{"compound": "Co2P", "space_group": "Fm-3m", "system": "(110) surface", "method": "r²SCAN", "r2SCAN E_ads(H2O, molecular) [eV]": -0.58}